DFT results

Q: What does r2SCAN give for rhombohedral Sr2ScTaO6 (space group R-3)?
A: The m_e* is 0.68 m_e.

Q: What does PET-OMat-S (machine-learned potential) give for rhombohedral NaLi2BiBr6 (space group R3) (remark: without LO-TO splitting)?
A: The top zone-centre optical mode is 220 cm-1.